Computed values

Within DFT (PBEsol), Pb3SeSI2 (space group P2/m) (2 + 2 superlattice) is found to have a me* of 0.30 m_e.